Q: What does r2SCAN+rVV10//rev-vdW-DF2 give for the reaction Mo((CH3)3CN)2(N(CH3)2)2* → Mo((CH3)3CN)2(CH3NCH2)(N(CH3)2)* + H* on Mo(321) precovered with 5.4 Si per nm² (1.67 nm² cell) (remark: the same calculation in rev-vdW-DF2 missed its lab check on clean surfaces' barriers; the clean surface's value is doubtful)?
A: The change in apparent activation energy relative to the clean surface, both measured from the gas phase is 2.16 eV.

Q: What does optB88-vdW//rev-vdW-DF2 give for dissociation of adsorbed O₂ into 2 adsorbed O atoms on Ir(211) at an O precoverage of 9.1 nm⁻² (simulation cell of 1.09 nm² in the surface plane) (remark: the same calculation in rev-vdW-DF2 missed its lab check on clean surfaces' barriers; the layer has a lower arrangement that the search missed; the layer rearranges into a higher form than its reference, and a lower one may exist; the search may have missed a lower arrangement of the layer)?
A: The change in apparent activation energy relative to the clean surface, both measured from the gas phase is 1.69 eV.

Task: estimate the rev-vdW-DF2 result for the reaction Ru(tmm)(CO)3* → Ru(tmm)(CO)2* + CO* on Ru(10-15) precovered with 8.9 O per nm² (1.69 nm² cell, tmm: trimethylenemethane) (remark: this method missed its lab check on clean surfaces' barriers; the layer has a lower arrangement that the search missed; the barrier may be far too high, as the path may not begin at the reactant's lowest pose; the layer rearranges into a higher form than its reference, and a lower one may exist; the search may have missed a lower arrangement of the layer; the clean surface's value is doubtful).
Answer: change in apparent activation energy relative to the clean surface, both measured from the gas phase 2.21 eV

Q: What does rev-vdW-DF2 give for dissociation of adsorbed Si₃H₈ into adsorbed SiH₃SiH₂ and SiH₃ on the Si-terminated (112) surface of tetragonal MoSi₂ carrying 1.8 C₆H₆ per nm² (simulation cell of 1.65 nm² in the surface plane) (remark: this method missed its lab check on clean surfaces' barriers; only an estimate, as no saddle converged; the clean surface's cell may differ in width)?
A: The change in apparent activation energy relative to the clean surface, both measured from the gas phase is 0.21 eV.

Task: estimate the optB88-vdW//rev-vdW-DF2 result for HCOOH* → COOH* + H* on Rh(111) already carrying 9.9 × 10¹⁴ F adatoms/cm² (simulation cell of 1.01 nm² in the surface plane) (remark: the same calculation in rev-vdW-DF2 missed its lab check on clean surfaces' barriers; the barrier may be too high, as the path starts above the reactants' lowest state; the clean surface's value is doubtful).
Answer: change in apparent activation energy relative to the clean surface, both measured from the gas phase -0.04 eV

Task: estimate the optB88-vdW//rev-vdW-DF2 result for the reaction H2* → 2 H* on Si-terminated IrSi(011) (axes b < a < c) precovered with 7.6 Si per nm² (simulation cell of 1.57 nm² in the surface plane) (remark: the same calculation in rev-vdW-DF2 missed its lab check on clean surfaces' barriers; the clean surface was searched harder than the layer; the clean surface's value is doubtful; it binds differently on the clean surface).
Answer: change in apparent activation energy relative to the clean surface, both measured from the gas phase -0.06 eV

Q: What does optB88-vdW//rev-vdW-DF2 give for the reaction SiCl4* → SiCl3* + Cl* on Si-terminated CoSi2(111) precovered with 0.7 iPr-dad per nm² (1.49 nm² cell, iPr-dad: 1,4-diisopropyl-1,4-diazabutadiene) (remark: the same calculation in rev-vdW-DF2 missed its lab check on clean surfaces' barriers; the clean surface's cell may differ in width; it binds differently on the clean surface)?
A: The change in apparent activation energy relative to the clean surface, both measured from the gas phase is -0.37 eV.

Q: What does rev-vdW-DF2 give for SiH₄(a) → SiH₃(a) + H(a) on Si-terminated Mo₃Si(110) predosed to a coverage of 17.7 F atoms/nm² (simulation cell of 1.35 nm² in the surface plane) (remark: this method missed its lab check on clean surfaces' barriers; the barrier may be too high, as the path starts above the reactants' lowest state; the surface itself rearranges; the layer rearranges into a higher form than its reference, and a lower one may exist; it binds differently on the clean surface)?
A: The change in apparent activation energy relative to the clean surface, both measured from the gas phase is 3.28 eV.

Q: What does rev-vdW-DF2 give for the reaction CoH(PF₃)₄* → CoH(PF₃)₃* + PF₃* on the Co/Si termination of CoSi(100) precovered by N(CH₃)₂ at 2.6 per nm² (simulation cell of 1.56 nm² in the surface plane) (remark: this method missed its lab check on clean surfaces' barriers; only an estimate, as no saddle converged; the clean surface's value is doubtful)?
A: The change in apparent activation energy relative to the clean surface, both measured from the gas phase is 0.72 eV.

Task: estimate the r2SCAN+rVV10//rev-vdW-DF2 result for the reaction TiCpCl3* → Ti(cyclo[CCHCHCHCH])Cl3* + H* on Al-terminated Al3Ti(110) precovered with 5.0 C2H5 per nm² (simulation cell of 1.4 nm² in the surface plane) (remark: the same calculation in rev-vdW-DF2 missed its lab check on clean surfaces' barriers; the layer rearranges into a higher form than its reference, and a lower one may exist; it binds differently on the clean surface).
Answer: change in apparent activation energy relative to the clean surface, both measured from the gas phase 1.88 eV

Task: estimate the RPBE//rev-vdW-DF2 result for Si₂Cl₆* → SiCl₂SiCl₃* + Cl* on Ni/Si-terminated NiSi(111) with 1.9 Cp/nm² preadsorbed (simulation cell of 1.54 nm² in the surface plane) (remark: the clean surface's cell may differ in width).
Answer: change in apparent activation energy relative to the clean surface, both measured from the gas phase 0.24 eV

Q: What does optB88-vdW//rev-vdW-DF2 give for the reaction Ni(Me-amd)2* → Ni(Me-amd)* + Me-amd* on Al/Ni-terminated NiAl(110) precovered with 21.9 Ni per nm² (1.64 nm² cell, Me-amd: N,N'-dimethylacetamidinate) (remark: the same calculation in rev-vdW-DF2 missed its lab check on clean surfaces' barriers; DFT didn't follow the whole path; it binds differently on the clean surface)?
A: The change in apparent activation energy relative to the clean surface, both measured from the gas phase is -1.10 eV.